Simulation summary

Within r2SCAN+rVV10, Zn3Te2Se (space group Cc) is found to have a density of 5.62 g/cm³, an energy above competing phases of 13 meV/atom and a cohesive energy of 2.75 eV/atom. ErCd2 (space group P6/mmm) was studied in DFT (r2SCAN), where its density equals 9.22 g/cm³, its energy above competing phases equals -24 meV/atom and its states at Fermi level equals 0.62 per eV per atom. Within DFT (r2SCAN), tetragonal K2MgI2Br2 (space group I4/mmm, tetragonal) is found to have a density of 3.43 g/cm³, an energy above competing phases of 26 meV/atom and a cohesive energy of 2.91 eV/atom. Hf15SnGe16 (space group Cm) was studied in DFT (r2SCAN), where its density equals 11.10 g/cm³, its energy above competing phases equals 94 meV/atom, its cohesive energy equals 5.58 eV/atom and its states at Fermi level equals 0.28 per eV per atom.